r2SCAN + Landauer transport gives the asymmetric 43.2° grain boundary (5 -8 4)/(-10 -2 1) (Σ35) in CsCl-type IrAl (remark: this method missed its lab check on pure metals' clean boundaries; a form of nearly equal energy has another resistance; may not be converged) a resistance–area product (RA) of 7.35 fΩ m², an average electron reflection coefficient, incident from the (5 -8 4) grain of 69.3 %, an average electron reflection coefficient, incident from the (-10 -2 1) grain of 70.4 % and an area-normalised Landauer conductance, G/A of 0.09501 ×10¹⁵ S/m².

RPBE//rev-vdW-DF2 gives surface decomposition of WOCl3* to WOCl2* + Cl* on the Si termination of tetragonal-phase WSi2(112) (remark: this method puts whole depositions too far uphill; the surface itself rearranges) a reaction energy at infinite separation of the adsorbed species of -1.02 eV.

LAK on r2SCAN geometries predicts that an O atom (bonded to 1 In and 3 Zn; 3.01 Å from the defect) at an O vacancy (charge 0; the missing O was bonded to 1 In and 3 Zn; nearest metals Zn at 1.7 Å, In at 1.9 Å, Zn at 1.9 Å, Zn at 2.2 Å and Zn at 3.0 Å) in indium zinc oxide (amorphous, 1 In per 3 Zn) (remark: such values missed their lab check; a learned potential made the glass; it may ionize in a larger cell; the sign means little, as η is near 1) has a ¹⁷O C_Q of 2.08 MHz.

harmonic transition-state theory on optB88-vdW//rev-vdW-DF2 predicts that the reaction Rh(cyclo[CH2CHCHCHCHCH])(MeCp)* → Rh(MeCp)* + cyclo[CH2CHCHCHCHCH]* on Rh(211) (remark: the same calculation in rev-vdW-DF2 missed its lab check on barriers; a bond is so stretched that an adsorbate may be little more than its pieces) has a log10 of the rate constant of the forward reaction in s⁻¹ at 200 °C of 9.6, a log10 of the rate constant of the forward reaction in s⁻¹ at 300 °C of 10.2 and a log10 of the rate constant of the forward reaction in s⁻¹ at 400 °C of 10.7.

RPBE//r2SCAN+rVV10 predicts that the reaction HF(g) → HF(surface, split or whole) on H-saturated Si(110) (one H bonded to each top Si atom) after 0.8 HF per nm² have been adsorbed (1.25 nm² supercell) (remark: r2SCAN+rVV10 missed its lab check on metals; a rebuilt layer, which a real surface needn't reach) has a mean reaction energy between zero coverage and this coverage of -0.40 eV.

rev-vdW-DF2 gives Al-substituted h-BN monolayer with an adjacent V_N, Al on the B sublattice, free-standing (remark: such values missed their lab check) a (+/0) defect level above the top of the valence band of 1.02 eV, a charge-state transition energy E(+1/0) on the absolute vacuum scale of -4.95 eV, a (0/−) defect level above the top of the valence band of 3.45 eV and a charge-state transition energy E(0/-1) on the absolute vacuum scale of -2.53 eV.

PBE0-D3(BJ)//ωB97X-D3(BJ) predicts that the gas-phase dissociative electron attachment e⁻ + FeCp(OH) → FeCp + OH⁻ (remark: not checked against measurements; a ground state's spin is unsure) has a thermodynamic threshold energy at 0 K of 2.80 eV.

r²SCAN gives an O atom (bonded to 1 In, 1 Ga and 1 Zn; 2.64 Å from the defect) at an O vacancy holding one H (charge +1; as H on metal; the missing O was bonded to 2 Ga and 1 Zn; nearest metals Zn at 2.0 Å, Ga at 2.5 Å, Ga at 3.3 Å, In at 3.6 Å and In at 3.7 Å) in reduced-density amorphous InGaZnO4 (ρ = 4.75 g cm⁻³) (remark: such values missed their lab check; a learned potential made the glass; includes a lasting rearrangement of the glass) a ¹⁷O C_Q of 5.40 MHz and an asymmetry parameter η of the electric field gradient tensor of 0.81.

r2SCAN+rVV10//rev-vdW-DF2 gives the reaction RuO(chd)* → Ru(chd)* + O* on Ru(10-11) (chd: 1,3-cyclohexadiene) (remark: the same calculation in rev-vdW-DF2 missed its lab check) an activation energy from the adsorbed reactant of 0.47 eV.

HSE06 gives Ta2Si [I4/mcm] (r2SCAN structure) a Sharvin conductance per unit area through the (001) plane of 0.506 ×10¹⁵ S/m², a Sharvin conductance per unit area through the (100) plane of 0.411 ×10¹⁵ S/m², a Sharvin conductance per unit area through the (110) plane of 0.418 ×10¹⁵ S/m², a Sharvin conductance per unit area through the (101) plane of 0.466 ×10¹⁵ S/m² and a Sharvin conductance per unit area through the (111) plane of 0.469 ×10¹⁵ S/m².

rev-vdW-DF2 gives beta-platinic oxide [Pnnm, orthorhombic] a maximum phonon frequency without non-analytical term correction (NAC) of 691 cm⁻¹, a zero-point vibrational energy of 0.076 eV/atom and a molar vibrational entropy at 298 K (per mole of formula units) of 49.8 J/(mol K).

LDA on r2SCAN+rVV10 geometries predicts that a free-standing (110) film of 8 cation layers cut from monoclinic (P21/c) HfO2 (with 2 H2O taken up on each face per 38 Å² cell) (remark: not checked against measurements; sensitive to the arrangement of H) has a magnitude of the vacuum-level offset between the two faces of 0.01 eV.

r2SCAN on HSE06 geometries gives Co on In's site in bixbyite In2O3 [Ia-3] (charge 0, spin 2, on the In site with 6 O at a mean 2.18 Å, about S6 symmetry, nucleus: In with 6 O at 2.17 to 2.19 Å, 5.07 Å from the atom with the most spin, mean of 6 alike) (remark: the isotropic part lacks core polarization) a ¹¹⁵In isotropic hyperfine constant of -1.17 MHz and an anisotropic ¹¹⁵In hyperfine interaction constant b (A∥ = a + 2b) of 0.10 MHz.

r2SCAN+rVV10 predicts that the reaction Ni(C2H5)* + Cl* → Ni vacancy + NiCl(C2H5)(g) at a top Ni atom (originally bonded to 5 Cl) on NiCl2(10-14) slab (1.44 nm² supercell) (remark: not checked against measurements; another spin state is close in energy) has a desorption energy of the etching product of 2.57 eV.

ωB97X-D3(BJ) gives gaseous BCl2(NEt2)⁺ (doublet, cation of: dichloro(diethylamino)borane) a B–Cl interatomic distance (central atom to ligand) of 1.714 Å, a r(B-N) of 1.515 Å, a Cl–B–Cl valence angle of 123 deg and a chlorine–boron–nitrogen angle of 118 deg.

B2GP-PLYP-D3(BJ)//ωB97X-D3(BJ) gives the gas-phase dissociation Rh(EtCp)2 → Rh(EtCp) + EtCp (remark: not checked against measurements) a BDE at 0 K of 4.26 eV.